When rhombohedral Ni$_{2}$O$_{3}$ (R$\bar{3}$, #148) is calculated with DFT-HSE06, the volume is 9.0 Å³ per atom.